Calculated properties

[PET-OMat-S (machine-learned potential)] CdZn (P-6m2), (11-20) surface, 5.8 Å film: E_surf = 0.41 J m-2
[PET-MAD-S 1.6 (machine-learned potential)] As2Pd2Sr (I4/mmm), (100)-oriented surface, 4.4-Å-thick slab: E_surf = 0.76 J m-2